Computed values

DFT-PBEsol run on CaPtSiGe2 (I4mm), under biaxial strain of -1.2% in the (110) plane finished: min. optical phonon freq. at Γ (imag. as negative) = 101.5 cm⁻¹
DFT-r2SCAN run on EuFeCoP2 (I-4m2) finished: min. optical phonon freq. at Γ (imag. as negative) = 106.0 cm⁻¹
DFT-PBEsol run on Ru2PdSi2 (P4/mbm) finished: min. optical phonon freq. at Γ (imag. as negative) = 73.93 cm⁻¹
r2SCAN+D3(BJ) run on ordered KLiSe0.5Te0.5 (P4mm), uniaxial [110] strain of +2.4%, laterally clamped finished: min. optical phonon freq. at Γ (imag. as negative) = 80.08 cm⁻¹, mean high-frequency relative permittivity = 3.934, directionally averaged long-wavelength refractive index = 1.983
DFT-HSE06 run on BSi2P (I-42d), at p = 2 GPa finished: min. optical phonon freq. at Γ (imag. as negative) = 212.9 cm⁻¹
SOGGA run on NaCuZnSnSe4 (I-4) finished: min. optical phonon freq. at Γ (imag. as negative) = 41.65 cm⁻¹
rVV10 run on Hf3TeSe5 (P31m) finished: min. optical phonon freq. at Γ (imag. as negative) = 50.58 cm⁻¹
DFT-PBEsol run on Pt3Cd (Pm-3m), +0.8% biaxial strain in the (001) plane finished: min. optical phonon freq. at Γ (imag. as negative) = 110.0 cm⁻¹
DFT-r2SCAN run on HfSnGe2O8 (Cm) finished: min. optical phonon freq. at Γ (imag. as negative) = 90.46 cm⁻¹
DFT-r2SCAN run on ScAl5N6 (P-4m2), under biaxial strain of +0.8% in the (110) plane finished: min. optical phonon freq. at Γ (imag. as negative) = 124.5 cm⁻¹, mean phonon thermal conductivity κ_ph at a temperature of 300 K = 107.2 W/mK, lattice thermal conductivity perpendicular to the c axis at 300 K = 136.5 W/mK, κ_ph ∥ c at 300 K = 48.62 W/mK, κ_l,avg (300 K, no isotope scattering) = 107.3 W/mK
r2SCAN+D3(BJ) run on Al2TeS4 (C2/m), constrained to the Ga2TeS4 lattice finished: min. optical phonon freq. at Γ (imag. as negative) = 47.10 cm⁻¹
DFT-r2SCAN run on ordered Sr0.5Ca0.5La2InN (I4/mmm), uniaxial [110] strain of +3.6%, laterally clamped finished: min. optical phonon freq. at Γ (imag. as negative) = -121.5 cm⁻¹
DFT-r2SCAN run on TaAu2 (P6/mmm) finished: min. optical phonon freq. at Γ (imag. as negative) = 44.63 cm⁻¹
PET-OMAD-S (machine-learned potential) run on TiIrRhIn (I-4m2), -0.5% biaxial strain in the (001) plane finished: min. optical phonon freq. at Γ (imag. as negative) = 138.6 cm⁻¹
DFT-HSE06 run on Rh5Cd (P4/mmm) finished: min. optical phonon freq. at Γ (imag. as negative) = 83.78 cm⁻¹
DFT-HSE06 run on CuGePS (R3m), shear strain of +3.38% between the [1-100] and [11-20] directions finished: min. optical phonon freq. at Γ (imag. as negative) = 76.13 cm⁻¹